compound, symmetry, method, energy gain of noncollinear order over the lowest collinear state [meV per magnetic atom], energy gain of noncollinear order at fixed geometry [meV per magnetic atom], noncoplanar stabilization energy relative to the most stable coplanar or collinear spin configuration [meV per magnetic atom], stabilisation energy of the lowest-energy order found (collinear or non-collinear) with respect to the candidate's own magnetic order [meV per magnetic atom], "∠(Si, Sj) for the closest spins that are neither parallel nor antiparallel [°]", net magnetic moment per magnetic atom with unconstrained spin directions [μB]
CaVO2, R-3m, r²SCAN+U, 6.9, 13.9, 0.0, 6.9, 120, 0.00